First-principles data

According to r²SCAN+U, a randomly substituted solid solution of SrV₀.₅Ge₀.₅O₃ (Pm3̄m, No. 221) has an average magnitude of the local V spin moment (atomic spheres) of 0.79 μ_B.

According to r²SCAN+rVV10, a random alloy of Sn0.952Cr0.048Se2 (P-3m1) has an average magnitude of the local Cr spin moment (atomic spheres) of 2.86 μ_B.

At the r²SCAN+U level, a randomly substituted solid solution of SrV₀.₂₅Ru₀.₇₅O₃ (Pm3̄m, No. 221) shows an average magnitude of the local Ru spin moment (atomic spheres) of 1.11 μ_B, an average magnitude of the local V spin moment (atomic spheres) of 0.75 μ_B and an average magnitude of the local O spin moment (atomic spheres) of 0.13 μ_B.

At the DFT (r2SCAN) level, a randomly substituted solid solution of (Ba₀.₇₅Sr₀.₂₅)₂CuO₃ (Immm, No. 71) shows an average magnitude of the local Cu spin moment (atomic spheres) of 0.42 μ_B.

At the DFT (r2SCAN) level, a randomly substituted solid solution of Ti₁.₁₆₇Nb₃.₈₃₃Te₄ (I4/m, No. 87) shows an average magnitude of the local Ti spin moment (atomic spheres) of 0.24 μ_B.

At the r²SCAN+U level, a randomly substituted solid solution of Zn₀.₁₂₅Mg₀.₈₇₅V₂O₄ (I4₁/a, No. 88) shows an average magnitude of the local V spin moment (atomic spheres) of 1.50 μ_B.

At the r²SCAN+rVV10 level, a randomly substituted solid solution of Cd₀.₈₇₅Rh₀.₁₂₅Se (P6₃mc, No. 186) shows an average magnitude of the local Rh spin moment (atomic spheres) of 0.86 μ_B.

According to DFT (r2SCAN), a randomly substituted solid solution of Ru₀.₇₅Ge₀.₂₅O₂ (P4₂/mnm, No. 136) has an average magnitude of the local Ru spin moment (atomic spheres) of 0.91 μ_B.

At the r²SCAN+U level, a random alloy of Ni0.25Mg0.75TiO3 (R-3) shows an average magnitude of the local Ni spin moment (atomic spheres) of 1.69 μ_B.

According to r²SCAN+U, a randomly substituted solid solution of LaTi₀.₁₂₅Sc₀.₈₇₅O₃ (Pnma, No. 62) has an average magnitude of the local Ti spin moment (atomic spheres) of 0.67 μ_B.

At the DFT (r2SCAN) level, a randomly substituted solid solution of Ti₀.₉₃₈V₀.₀₆₂O₂ (Pbca, No. 61) shows an average magnitude of the local V spin moment (atomic spheres) of 0.72 μ_B.

At the r²SCAN+U level, a randomly substituted solid solution of YCr₀.₇₅P₀.₂₅O₄ (I4₁22, No. 98) shows an average magnitude of the local Cr spin moment (atomic spheres) of 0.79 μ_B.

At the r²SCAN+rVV10 level, a randomly substituted solid solution of Sn₀.₈₅₇Nb₀.₁₄₃Se₂ (P3̄m1, No. 164) shows an average magnitude of the local Nb spin moment (atomic spheres) of 0.23 μ_B.

According to r²SCAN+U, a randomly substituted solid solution of LaV₀.₂₅Pd₀.₇₅O₃ (P2₁/c, No. 14) (remark: The cell didn't keep the structure that is given, since it was strained by 6%, so its values are those of a distorted form) has an average magnitude of the local Pd spin moment (atomic spheres) of 0.14 μ_B and an average magnitude of the local V spin moment (atomic spheres) of 0.52 μ_B.

At the DFT (r2SCAN) level, a randomly substituted solid solution of Zn₀.₈₆₇Pd₀.₁₃₃S (F4̄3m, No. 216) shows an average magnitude of the local Pd spin moment (atomic spheres) of 0.30 μ_B.

According to r²SCAN+rVV10, a random alloy of Pb0.5Mn0.5Se (Fm-3m) has an average magnitude of the local Mn spin moment (atomic spheres) of 4.38 μ_B.

At the r²SCAN+U level, a randomly substituted solid solution of V₀.₇₅Ge₀.₂₅O₂ (Pmma, No. 51) shows an average magnitude of the local V spin moment (atomic spheres) of 0.84 μ_B.

At the r²SCAN+U level, a randomly substituted solid solution of VCrWO₆ (P4₂/mnm, No. 136) shows an average magnitude of the local Cr spin moment (atomic spheres) of 2.42 μ_B and an average magnitude of the local V spin moment (atomic spheres) of 1.49 μ_B.

At the r²SCAN+U level, a random alloy of Ca0.7Sr0.3Ni4O8 (R-3m) shows an average magnitude of the local Ni spin moment (atomic spheres) of 0.43 μ_B.

At the r²SCAN+U level, a randomly substituted solid solution of LuV₀.₇₅Rh₀.₂₅O₃ (Pnma, No. 62) shows an average magnitude of the local V spin moment (atomic spheres) of 1.50 μ_B and an average magnitude of the local Rh spin moment (atomic spheres) of 0.07 μ_B.

At the DFT (r2SCAN) level, a random alloy of FePd0.25Ni0.75 (P4/mmm) shows an average magnitude of the local Fe spin moment (atomic spheres) of 3.02 μ_B, an average magnitude of the local Ni spin moment (atomic spheres) of 0.79 μ_B and an average magnitude of the local Pd spin moment (atomic spheres) of 0.34 μ_B.

According to DFT (r2SCAN), a randomly substituted solid solution of Nb₀.₂₅Gd₀.₇₅B₂ (P6/mmm, No. 191) has an average magnitude of the local Gd spin moment (atomic spheres) of 7.01 μ_B and an average magnitude of the local Nb spin moment (atomic spheres) of 0.11 μ_B.

According to r²SCAN+rVV10, a randomly substituted solid solution of Mo₀.₉₅Mn₀.₀₅Te₂ (P6₃/mmc, No. 194) has an average magnitude of the local Mo spin moment (atomic spheres) of 0.08 μ_B and an average magnitude of the local Mn spin moment (atomic spheres) of 3.05 μ_B.

According to r²SCAN+rVV10, a randomly substituted solid solution of Sn₀.₆₁₉Cr₀.₃₈₁Se₂ (P3̄m1, No. 164) has an average magnitude of the local Cr spin moment (atomic spheres) of 2.80 μ_B and an average magnitude of the local Se spin moment (atomic spheres) of 0.09 μ_B.

At the DFT (r2SCAN) level, a randomly substituted solid solution of (Cr₀.₂₅Fe₀.₇₅)₂B (I4/mcm, No. 140) (remark: The cell didn't keep the structure that is given, since the atoms of one kind of site moved 0.09 Å together, so its values are those of a distorted form) shows an average magnitude of the local Fe spin moment (atomic spheres) of 2.37 μ_B, an average magnitude of the local Cr spin moment (atomic spheres) of 0.54 μ_B and an average magnitude of the local B spin moment (atomic spheres) of 0.10 μ_B.

According to r²SCAN+U, a randomly substituted solid solution of LuV₀.₅Co₀.₅O₃ (Pnma, No. 62) has an average magnitude of the local Co spin moment (atomic spheres) of 1.31 μ_B and an average magnitude of the local V spin moment (atomic spheres) of 1.14 μ_B.

At the r²SCAN+U level, a randomly substituted solid solution of Gd₀.₂₅Y₀.₇₅VO₃ (Pnma, No. 62) shows an average magnitude of the local Gd spin moment (atomic spheres) of 6.83 μ_B and an average magnitude of the local V spin moment (atomic spheres) of 1.52 μ_B.

According to r²SCAN+U, a randomly substituted solid solution of Ni₀.₂₅Mn₀.₇₅MoO₄ (P2/c, No. 13) has an average magnitude of the local Mn spin moment (atomic spheres) of 4.09 μ_B and an average magnitude of the local Ni spin moment (atomic spheres) of 1.70 μ_B.

At the DFT (r2SCAN) level, a randomly substituted solid solution of Ti₀.₇Mn₂.₃AlC (Pm3̄m, No. 221) shows an average magnitude of the local Mn spin moment (atomic spheres) of 2.87 μ_B, an average magnitude of the local Ti spin moment (atomic spheres) of 0.13 μ_B, an average magnitude of the local Al spin moment (atomic spheres) of 0.05 μ_B and an average magnitude of the local C spin moment (atomic spheres) of 0.07 μ_B.

At the DFT (r2SCAN) level, a random alloy of Gd2.167Y0.833GaO6 (Cmc21) shows an average magnitude of the local Gd spin moment (atomic spheres) of 6.84 μ_B.

At the r²SCAN+U level, a random alloy of NiTi0.75Mn0.25O3 (R-3) shows an average magnitude of the local Ni spin moment (atomic spheres) of 1.68 μ_B, an average magnitude of the local Mn spin moment (atomic spheres) of 2.54 μ_B and an average magnitude of the local O spin moment (atomic spheres) of 0.06 μ_B.

According to DFT (r2SCAN), a randomly substituted solid solution of (Ba₀.₁Ca₀.₉)₂CuO₃ (Immm, No. 71) has an average magnitude of the local Cu spin moment (atomic spheres) of 0.47 μ_B and an average magnitude of the local O spin moment (atomic spheres) of 0.05 μ_B.